DFT results

Within PBEsol+D3(BJ), Ba7SrO8 (P-6m2) is found to have an enthalpy of formation of -2.9 eV atom⁻¹.
Within PBEsol, Co4LaPd (Cmmm, #65) is found to have a magnetic moment of 1.0 μ_B/atom.